Computed values

With r²SCAN, we obtain for the (100) surface of Sc2Zn (space group Pnma) (6.1 Å film) an avg. NN distance rNN of 2.777 Å, a z_max − z_min of the slab's atomic positions of 5.793 Å and a shortest interatomic distance of 2.678 Å. Calculations on the (101̄0) face of nickel germanide NiGe (space group P6/mmm) (10.0 Å film) with r²SCAN yield an avg. NN distance rNN of 2.398 Å, a z_max − z_min of the slab's atomic positions of 8.551 Å and a shortest interatomic distance of 2.316 Å. With r²SCAN, we obtain for the (100) surface of CuZrF6 (space group C2/m) (8.6 Å film) an avg. NN distance rNN of 1.901 Å, a z_max − z_min of the slab's atomic positions of 9.111 Å and a shortest interatomic distance of 1.756 Å. Calculations on the (110) face of MgNbCo₂ intermetallic (space group P4/mmm) (4.3 Å film) with PBEsol yield an avg. NN distance rNN of 2.412 Å, a z_max − z_min of the slab's atomic positions of 2.420 Å and a shortest interatomic distance of 2.331 Å.